Simulation summary

crystal, system, theory, remark, shortest Al–N bond [Å], longest Al–N bond [Å], d(Al–C_ads) [Å]
clean AlN(101̄0) slab, "surface Al atom (bonded to 3 N, and to C of the adsorbate; level with the adsorbate-free surface's top heavy atom; one of 2 alike) beside adsorbed RuCp2 (with a ligand detached from its metal), adsorbed at a surface density of 1.08 × 10¹⁴ per cm²", r2SCAN+rVV10, "partly dissociated, with a bond stretched by over 18%", 1.80, 1.89, 2.31